First-principles data

[PBEsol] orthorhombic Mg5ZnO6 in #65, under 2.5 GPa pressure: d_max from Zn to its first coordination shell = 2.131 Å, volumetric change = -1.459 %
[LDA] tetragonal MgSr2TeO6 in #123, under 4 GPa pressure: volume per atom = 12.2 A^3/atom
[PBE] Au2BC2 in I4/mmm: formation enthalpy = 1.12 eV atom⁻¹
[LDA] orthorhombic ordered TiSi0.5Ge0.5 in #47, (100) biaxial strain, ε = +1.2%: near-Fermi-level density of states (DOS, window half-width ≈ 0.2 eV) = 0.586 states/eV per atom, strain energy = 2.865 meV per atom, direction-averaged in-plane stress σip (positive for tension) = 2.489 GPa
[r²SCAN+rVV10] monoclinic Re2N3F3 in #5 (remark: doubtful): near-Fermi-level density of states (DOS, window half-width ≈ 0.2 eV) = 0.104 states/eV per atom
[PBEsol] orthorhombic PdNiGe2 in #31: volume per atom = 14.5 A^3/atom
[PBEsol] rhombohedral LaBiFe2O6 in #146: near-Fermi-level density of states (DOS, window half-width ≈ 0.2 eV) = 0.424 states/eV per atom, spin polarization ratio near the Fermi energy = -99.65 %, highest spin moment of any atom = 3.251 Bohr magnetons
[PET-OMAD-S (machine-learned potential)] rhombohedral ordered GaP0.25As0.25Sb0.5 in #160: formation enthalpy = -0.19 eV atom⁻¹